Formula, Space group, Case, lab value, Functional, Remark, Heat of formation [eV per atom]
Na2SiO3, Cmc21, -, formation enthalpy -1520 kJ/mol (298 K), MACE-MPA-0 (machine-learned potential), -, -2.49
NbTaCN, "P3m1, no. 156", "superlattice, 1/1 stacking", -, PET-MAD-S 1.6 (machine-learned potential), -, -0.91
AgCu3Ni2AlSn, Pmm2, 1 + 1 superlattice, -, DFT-r2SCAN, -, -0.06
CuPt-ordered In0.5Ga0.5Sb, -, -, -, DFT-r2SCAN, -, -0.21
Ti2ZrHfSi4, "P-1, no. 2", "superlattice, 2/2 stacking", -, DFT-PBEsol, -, -0.88
scandium orthoniobate (ScNbO4), "Cmmm, no. 65", -, -, DFT-PBE, -, -3.02
GaIn3Te2S2, "P3m1, no. 156", -, -, SCAN, doubtful: it includes the strain energy of another functional's geometry, -0.53
NiCoCrTiSb2, "R3m, no. 160", "superlattice, 1/1 stacking", -, DFT (LDA), doubtful: it includes the strain energy of another functional's geometry, -0.31
Th2N2BrCl, "P4mm, no. 99", "superlattice, 1/1 stacking", -, DFT-r2SCAN, -, -2.37
ordered Mg0.5Hg0.5O, "P3m1, no. 156", -, -, DFT-PBEsol, -, -1.39
Al2Ga2SbAs3, P3m1, 4 + 4 superlattice, -, MS2, doubtful: it includes the strain energy of another functional's geometry, -0.36
ordered Sc0.5Al0.5N, "C2/m, no. 12", -, -, SevenNet-0 (machine-learned potential), -, -1.51